Computed values

| Crystal | Method | Remark | Reaction energy (each species adsorbed separately) [eV] |
|---|---|---|---|
| loss of one H atom from adsorbed CH<sub>3</sub>C(CH)C(CH<sub>2</sub>)CH<sub>2</sub> to the Ru(10-15) surface, leaving CH<sub>3</sub>C(C)C(CH<sub>2</sub>)CH<sub>2</sub>* and H* | RPBE//rev-vdW-DF2 | not checked against measurements | -0.49 |
| loss of one O atom from adsorbed CH<sub>3</sub>C(O)CHC(CH<sub>2</sub>)O to the Mo(321) surface, leaving CH<sub>3</sub>CCHC(CH<sub>2</sub>)O* and O* | optB88-vdW//rev-vdW-DF2 | not checked against measurements | -1.20 |